compound; case; functional; remark; Ea for desorption of the gaseous product (Arrhenius, 250 °C) [eV]; log10 of the desorption rate constant of the gaseous product in s⁻¹ at 250 °C
a-SiO₂ slab with 4.1 surface OH per nm²; reaction O-H* + AlMe3 → O-AlMe2* + CH4 (AlMe3 = trimethylaluminium), 1.45 nm² slab cell, gas phase at 10 Pa; transition-state theory on rev-vdW-DF2//r2SCAN+rVV10; "not checked against measurements; one patch of a glass that a learned potential made; the slab has a lower form"; 0.09; 12.0
amorphous Si₃N₄, surface groups: 4.3 NH₂/nm² + 4.3 NH/nm²; reaction N-H* + SiMe(NMe2)3 → N-SiMe(NMe2)2* + HNMe2 (SiMe(NMe2)3 = tris(dimethylamino)(methyl)silane), 1.16 nm² slab cell, gas phase at 10 Pa; transition-state theory on optB88-vdW//r2SCAN+rVV10; "not checked against measurements; its edge-sharing tetrahedra may be unusually reactive; one patch of a glass that a learned potential made; the slab has a lower form"; 0.45; 11.9